Simulation summary

| Formula | Symmetry | Case | Method | Remark | Result |
|---|---|---|---|---|---|
| Ca₂TeF₂ | P3̄m1, #164 | - | DFT (PBEsol) | - | lowest q = 0 optical phonon frequency ν_opt (minus sign if imaginary) 124.4 1/cm; ⟨ε∞⟩ 4.300; n∞ (orientational average) 2.074 |
| MoFe₄Au | F4̄3m, #216 | +1% biaxial strain in the (001) plane | TM | doubtful | electronic density of states near the Fermi level (within about 0.2 eV) 0.668 states/eV per atom; spin polarization near the Fermi level 7.04 %; largest atomic spin magnetic moment 1.891 μ_B |
| POCl₃ | Pmn2₁, #31 | - | r²SCAN+D3(BJ) | - | electron effective mass 1.56 mₑ |
| MgFe₆As₄ | P6̄m2, #187 | - | AM05 | doubtful: it includes the strain energy of another functional's geometry | ΔEf -0.1 eV/atom |
| Ca₅Mn₅O₁₃ | P4/m, #83 | - | HSE06 hybrid DFT | not the ground state | magnetic moment per atom 0.8 μ_B/atom |
| La₂S₂Te | Immm, #71 | - | EV93 | - | theoretical band gap 2.2 eV |
| Mn₆CO₂ | P3̄1m, #162 | at 10 GPa | DFT (PBEsol) | - | average volume per atom 9 A^3/atom |
| ordered In₀.₂Ga₀.₈N | Cm, #8 | - | GFN1-xTB (tight binding) | - | average volume per atom 14 A^3/atom |